Simulation summary

With rev-vdW-DF2, we obtain for Si(CH3)2(OH)(ads) → Si(CH3)2(ads) + OH(ads) on Ru(0001) (remark: this method missed its lab check) an activation barrier from the adsorbed reactant of 0.74 eV. With r2SCAN+rVV10//rev-vdW-DF2, we obtain for the elementary step SiN(CH3)2* + * → N(CH3)2* + Si* on Mo(110) (remark: the same calculation in rev-vdW-DF2 missed its lab check) an activation barrier from the adsorbed reactant of 0.65 eV.